DFT results

With r2SCAN ΔSCF, we obtain for a pair made of substitutional P on the Si site and an interstitial H atom in zirconium(IV) silicate (space group I41/amd) (charge 0, atom: Zr with 8 O at 2.12 to 2.30 Å, 3.1 Å from the defect) (remark: such values missed their lab check, which had only other elements) a Zr 3d XPS chemical shift relative to the defect-free host of -0.29 eV, an initial-state component of the zirconium 3d XPS chemical shift, referenced to the defect-free host of -0.27 eV and a final-state contribution to the Zr 3d core-level shift relative to the perfect crystal of -0.02 eV.